First-principles data

## hambergite (Be2(BO3)(OH))
r²SCANh results
calculated band gap: 7.47 eV

## BaMn2P2 (I4/mmm, tetragonal)
PBE+U results
calculated band gap: 0.74 eV